First-principles data

| Crystal | Theory | Remark | Reaction threshold energy from thermochemistry at 0 K [eV] |
|---|---|---|---|
| electron-impact ion-pair formation from gas-phase RuO2H2 giving rearranged RuO2H⁺ and H⁻ | r2SCAN-D4//ωB97X-D3(BJ) | not checked against measurements | 11.45 |